Simulation summary

We ran r²SCAN on CuInZrO4 [R3m] and found that its D_calc is 5.39 g/cm3, its ΔE vs. competing phases is 327 meV per atom, its E_coh per atom is 5.38 eV/atom and its N(E_F) is 0.15 per eV per atom. When hexagonal YAlSi [P6̄m2] (compare: structure) is calculated with BEEF-vdW against the same structure, the BEEF-vdW energy relative to the lower-energy structure reported in its trial is 28 meV per atom. We ran r²SCAN on paratellurite (TeO₂) and found that its average effective mass of the heavier carrier is 2.39 m_0 and its mean effective mass ratio max(m_e*, m_h*)/min(m_e*, m_h*) is 2.21. We ran r2SCAN+rVV10 on triclinic Rb₂BiInBr₆ [P1̄] and found that its average electron effective mass is 0.30 m_0. When orthorhombic CsNbMoO₆ [Ima2] is calculated with DD-r2SCANH with spin-orbit coupling, the computed bandgap energy is 4.55 eV. When rhombohedral K₂Na₂BeP₂ [R3̄m] is calculated with HSE06, the computed bandgap energy is 1.81 eV. When PON [Pnma] is calculated with HSE06, the computed bandgap energy is 5.36 eV. We ran r²SCAN on tetragonal Li₃Au₂Tl [P4/mmm] and found that its average volume per atom is 16.6 Å³/atom.